Calculated properties

* ScFeCo (Imma): DFT-PBEsol electronic density of states near the Fermi level (within about 0.2 eV) 1.060 states/eV per atom, DOS spin polarization near EF -10.55 %, largest on-site spin moment 1.778 μB
* tetragonal NiCu6Zn (No. 123), (001) biaxial strain, ε = -1.5%: DFT-PBEsol electronic density of states near the Fermi level (within about 0.2 eV) 0.368 states/eV per atom, E(ε) − E(0) 2.754 meV/atom, average in-plane normal stress (+ tensile, − compressive) -2.634 GPa
* RbAgBr3 (I4/m), +2% uniaxial strain along [100]: DFT-HSE06 electronic density of states near the Fermi level (within about 0.2 eV) 0.164 states/eV per atom
* GdScSi (I4/mmm): DFT-r2SCAN electronic density of states near the Fermi level (within about 0.2 eV) 0.449 states/eV per atom, DOS spin polarization near EF 52.40 %, largest on-site spin moment 7.023 μB
* monoclinic SnSeTe (No. 12), (100) biaxial strain, ε∥ = +1%, ε⊥ = 0: DFT (LDA) (remark: doubtful: the average over energy may be far from the value at the Fermi level itself, and can even change the other way) electronic density of states near the Fermi level (within about 0.2 eV) 0.428 states/eV per atom
* tetragonal UNi2P2 (No. 139): PBEsol+SOC electronic density of states near the Fermi level (within about 0.2 eV) 1.346 states/eV per atom, largest on-site spin moment 1.174 μB, max. abs. orbital moment on a single atom 1.367 μB
* TiIr (Pm-3m), at 8 GPa: DFT (LDA) electronic density of states near the Fermi level (within about 0.2 eV) 1.693 states/eV per atom
* HfFeAs (P-62m), on the lattice of NbFeAs: DFT-PBEsol electronic density of states near the Fermi level (within about 0.2 eV) 0.699 states/eV per atom, Hill-averaged shear modulus GH 116.6 GPa, Hill-averaged Young's modulus 303.2 GPa, elastic stiffness coefficient c11 379.9 GPa, elastic stiffness coefficient c12 166.5 GPa, elastic stiffness coefficient c13 200.2 GPa